Calculated properties

monoclinic Cs6ZnSnS6 [Cm, No. 8], P substituting for S (site 2 of 4), 1 in 12 / PBEsol / lattice constant a: 9.147 Å / lattice constant b: 13.59 Å / lattice constant c: 8.283 Å / mean distance from the doped site to its 2 nearest neighbours: 2.449 Å / change in volume per atom: 0.242 %
orthorhombic IrPd2 [Cmmm, No. 65], (010) surface, 17.4 Å film / PBE / density of states within about 0.2 eV of the Fermi level: 1.669 states/eV per atom
MnP2O6 [P-31m], neutral O interstitial, 27-atom cell / PBEsol / net spin moment of the cell: 15 μB / largest spin moment on one atom: 4.435 μB
trigonal ordered Cd0.5Zn0.5O [P3m1, No. 156], (11-20) surface, 5.2 Å film / PBE / surface energy: 0.68 J/m2
CoRu, film, in (001) orientation,, about 12 Å thick, with Mn for the outermost Ru / PBEsol / net magnetic moment: 0.76 μB/atom
TiNbO4, film, in (100) orientation,, about 10 Å thick ({110} on the underlying tetragonal axes), with S for the outermost O / PBE / net magnetic moment: 0.11 μB/atom
monoclinic CsAsSe2 [P2_1/c, No. 14], neutral missing Se atom (site 4 of 4), 32-atom cell, from the pure elements / PBEsol / formation energy: 1.04 eV
orthorhombic BiNbO4, N substituting for O (2-fold site), 1 in 32 / PBE / net spin moment of the cell: 1 μB / largest spin moment on one atom: 0.588 μB
trigonal TiAsI [P3m1, No. 156], freestanding sheet, 2 layers / LDA / cleavage energy: 0.36 J/m2
trigonal CdHgSeTe [P3m1, No. 156] / LDA / formation energy: -0.27 eV/atom
monoclinic Pd3PtGe4 [Pm, No. 6] / SevenNet-0 (machine-learned potential) / volume: 16.7 Å³/atom
alpha-Li3N, neutral missing Li atom (6-fold site), 32-atom cell / PBEsol (remark: doubtful) / net spin moment of the cell: 0.933 μB
trigonal Sn2GePb [P3m1, No. 156] / PBEsol / volume: 33.2 Å³/atom
orthorhombic NiGe / LDA / density of states within about 0.4 eV of the Fermi level: 0.302 states/eV per atom
trigonal GeSi2C2Sn [P3m1, No. 156], Bi substituting for Sn (site 2 of 2), 25% Bi / r2SCAN (remark: doubtful) / change in volume per atom: 4.608 %
PbFCl-type SrFCl, (100) surface, 10.4 Å film / HSE06@PBE / calculated smallest direct gap: 6.425 eV